Calculated properties

Q: What does LAK on r2SCAN geometries give for an O atom (bonded to 1 In, 1 Ga and 1 Zn; 3.68 Å from the defect) at an O vacancy (charge 0; the missing O was bonded to 1 In, 1 Ga and 1 Zn; nearest metals In at 1.7 Å, Zn at 2.0 Å, Ga at 2.1 Å, Zn at 2.8 Å and Ga at 3.1 Å) in a-InGaZnO$_4$ model prepared by cooling at 3 K/ps (remark: such values missed their lab check; a learned potential made the glass; it may ionize in a larger cell)?
A: The oxygen-17 quadrupolar coupling C_Q is 3.01 MHz.